{"compound": "TiSnSe4", "system": "sheet", "method": "PBEsol", "work function φ [eV]": 5.8}
{"compound": "SnGeS2", "system": "aluminum replacing tin in a sheet, doped with 12.5% aluminum", "method": "PBE", "remark": "doubtful", "work function φ [eV]": 4.0}
{"compound": "AuCu5", "space_group": "P2/m", "system": "(001) surface, 19.3 Å film", "method": "PBE", "work function φ [eV]": 4.8}
{"compound": "CuAu-type NiPt (110)", "system": "9.5-Å-thick slab", "method": "vdW-DF-C09", "work function φ [eV]": 5.2}
{"compound": "Cu3Al2", "system": "(001) slab, ~10 Å thick ({103} of the parent tetragonal lattice), outermost Al replaced by In", "method": "PBEsol", "work function φ [eV]": 4.1}
{"compound": "TiNiGe", "space_group": "Pnma", "system": "(010) surface, 5.6 Å film", "method": "PBEsol", "work function φ [eV]": 4.6}
{"compound": "NiZn", "system": "(110) slab, roughly 12 Å in thickness, outermost Zn sites occupied by Mn", "method": "PBE", "work function φ [eV]": 4.5}
{"compound": "AuGa2", "system": "(111) film, about 14 Å thick, with Sb for the outermost Ga", "method": "PW91", "work function φ [eV]": 4.3}
{"compound": "rhombohedral HfTiC2 (10-10)", "space_group": "R-3m, no. 166", "system": "5.5-Å-thick slab", "method": "LDA", "work function φ [eV]": 3.9}
{"compound": "orthorhombic Ni2GeSi (010)", "space_group": "Pmc21, no. 26", "system": "17.2-Å-thick slab", "method": "PBE", "work function φ [eV]": 4.3}
{"compound": "orthorhombic PtPdSi2 (100)", "space_group": "Pmn21, no. 31", "system": "3.6-Å-thick slab", "method": "PBEsol", "work function φ [eV]": 4.9}
{"compound": "orthorhombic NbW2Mo2 (010)", "space_group": "Fmmm, no. 69", "system": "6.7-Å-thick slab", "method": "PBEsol", "work function φ [eV]": 4.7}
{"compound": "V2MoReS8", "system": "sheet", "method": "rev-vdW-DF2", "work function φ [eV]": 6.0}
{"compound": "Sn2GeSSe5", "system": "antimony replacing tin (next to 2 S and 4 Se) in a sheet, on 1 of 6 sublattice sites", "method": "r2SCAN+rVV10", "remark": "doubtful", "work function φ [eV]": 5.7}
{"compound": "eta-AuSn4", "space_group": "Ccce", "system": "(001) surface, 6.5 Å film", "method": "r2SCAN", "work function φ [eV]": 4.1}
{"compound": "tetragonal titanium diantimonide (101)", "space_group": "I4/mcm, no. 140", "system": "8.8-Å-thick slab", "method": "PBE", "work function φ [eV]": 4.1}
{"compound": "C40 tantalum disilicide (0001)", "system": "8.8-Å-thick slab", "method": "PBEsol", "work function φ [eV]": 4.3, "experiment": "TaSi2 (P6222): work function = 4.71 eV (298 K)"}
{"compound": "nickel monosilicide", "system": "(001) slab, roughly 8 Å in thickness, outermost Si sites occupied by Ge", "method": "PBE", "work function φ [eV]": 4.5}
{"compound": "AlB2-type zirconium diboride (11-20)", "system": "7.8-Å-thick slab", "method": "LDA", "work function φ [eV]": 4.2, "experiment": "ZrB2 (P6/mmm): work function = 3.67 eV (extrapolated to 0 K; increases linearly with temperature, thermionic emission)"}
{"compound": "trigonal Ge5C (11-20)", "space_group": "P3m1, no. 156", "system": "5.7-Å-thick slab", "method": "PBEsol", "work function φ [eV]": 4.6}
{"compound": "Zr5CN4", "space_group": "C2/m", "system": "(100) surface, 9.3 Å film", "method": "r2SCAN", "work function φ [eV]": 3.7}
{"compound": "hexagonal NiFe (11-20)", "space_group": "P-6m2, no. 187", "system": "7.4-Å-thick slab", "method": "PBE", "work function φ [eV]": 3.9}
{"compound": "Sc2In", "system": "(10-10) slab, roughly 9 angstroms thick", "method": "PBE", "work function φ [eV]": 3.7}
{"compound": "monoclinic Ti3CN2 (010)", "space_group": "C2/c, no. 15", "system": "9.0-Å-thick slab", "method": "PBEsol", "work function φ [eV]": 3.7}
{"compound": "cubic iron (001)", "space_group": "Fm-3m, no. 225", "system": "18.7-Å-thick slab", "method": "PBE", "remark": "doubtful", "work function φ [eV]": 4.5, "experiment": "Fe (Im-3m): work function = 4.4 eV ((001) face, approximate value)"}
{"compound": "monoclinic W3Mo4 (110)", "space_group": "C2/m, no. 12", "system": "12.9-Å-thick slab", "method": "PBEsol", "work function φ [eV]": 4.5}
{"compound": "Mn2CoO3", "space_group": "Immm", "system": "(001) surface, 4.5 Å film", "method": "PBEsol", "work function φ [eV]": 3.9}
{"compound": "IrCuAl4", "space_group": "I422", "system": "(100) surface, 6.1 Å film", "method": "PBE", "work function φ [eV]": 4.3}
{"compound": "Zr2RuFeSe2", "space_group": "R3m", "system": "(11-20) surface, 6.3 Å film", "method": "PBE", "remark": "doubtful", "work function φ [eV]": 3.5}
{"compound": "rhombohedral dimolybdenum nitride (10-11)", "space_group": "R-3m, no. 166", "system": "9.8-Å-thick slab", "method": "PBE", "work function φ [eV]": 4.0, "experiment": "Mo2N (phase not stated): work function = 5.33 eV"}
{"compound": "C49 hafnium digermanide (001)", "system": "5.6-Å-thick slab", "method": "PBEsol", "work function φ [eV]": 4.3}
{"compound": "rock-salt yttrium antimonide (001)", "system": "15.3-Å-thick slab", "method": "PBE", "work function φ [eV]": 3.9}